| formula | symmetry | case | method | remark | result |
|---|---|---|---|---|---|
| Sn3STe5 | P3m1 | - | BEEF-vdW | - | calculated band gap 0.00 eV |
| Tl2MnSnS4 | I-42m | - | DFT-HSE06 | - | volume 25.9 Å³/atom |
| CsK2Br3 | Immm | at 2 GPa | G0W0+BSE | - | refractive index at 589 nm with excitons 1.707 |
| Y2In2Se5S | Cm | under uniaxial strain of -4.5% in the [001] direction, other dimensions fixed | r2SCAN+D3(BJ) | without LO-TO splitting | highest zone-center phonon 306 cm-1 |
| Al4N3P | Pm | - | TASK | - | hole mass (harmonic mean over directions) 0.395 m_e |
| Ga7P2N4Sb | R3m | - | r2SCAN+rVV10 | - | volume 16.0 Å³/atom |
| La2Ag3In | Cm | - | r2SCAN+D3(BJ) | - | density of states within about 0.2 eV of the Fermi level 0.651 states/eV per atom |
| Cs2AgRhCl6 | Fm-3m | - | WC | doubtful: it includes the strain energy of another functional's geometry | formation energy -1.21 eV/atom |
| Hf5Si | R32 | using the Ti5Si cell parameters | PET-OMat-S (machine-learned potential) | without LO-TO splitting | highest zone-center phonon 427 cm-1 |
| ZrTiGe2O8 | Immm | - | DFT-HSE06 | - | lattice constant a 5.941 Å; lattice constant b 6.428 Å; lattice constant c 6.558 Å; density 5.469 g/cm³; mean distance to the nearest neighbour 1.921 Å; shortest distance from O to its first shell of neighbours 1.903 Å |
| BaAs3 | C2/m | - | WC | doubtful: it includes the strain energy of another functional's geometry | formation energy -0.62 eV/atom |
| CsCl-type iron monosilicide | - | +2% biaxial strain parallel to (110) | DFT (LDA) | - | volume 10.3 Å³/atom |
| DyTi2Co2 | I4/mmm | under uniaxial strain of +1.5% in the [100] direction, other dimensions fixed | PBEsol+U+SOC | - | magnetic moment 1.03 μB/atom |
| Na2AuAs | Cmcm | - | DFT-PBEsol | without LO-TO splitting | highest zone-center phonon 233 cm-1 |
| Li2RaPbSe4 | I-42m | - | rVV10 | - | electron effective mass 0.38 m_e |
| Pt7Ni2 | P-31m | 5 GPa | vdW-DF-cx | - | magnetic moment 0.36 μB/atom |
| Sc6Tl2InS3 | C2/m | - | DFT-r2SCAN | - | density of states within about 0.4 eV of the Fermi level 0.476 states/eV per atom |
| Ca2C3 | Pnnm | - | DFT-HSE06 | - | calculated smallest direct gap 2.759 eV |
| LaIBr2 | Cmc21 | [100] axis strained uniaxially by +1% | rVV10 | - | energy relative to the unstrained cell 0.478 meV/atom; uniaxial stress, positive in tension 0.439 GPa |
| CaBe2P2 | P-3m1 | using the SrBe2P2 cell parameters | HSEsol | - | calculated smallest direct gap 1.895 eV |
| Hf2PtS5Se | P3m1 | under uniaxial strain of +2% in the [1-100] direction, other dimensions fixed | r2SCAN+D3(BJ) | without LO-TO splitting | highest zone-center phonon 331 cm-1 |
| Zr6Ta3Ir2Rh | Cmmm | - | DFT (LDA) | doubtful: it includes the strain energy of another functional's geometry | formation energy -0.38 eV/atom |
| Pb2SeTe | R-3m | - | DFT-PBEsol | - | bulk modulus 49 GPa |
| Ba2CdWO6 | I4/m | 4 GPa | DFT-HSE06 | - | volume 14.1 Å³/atom |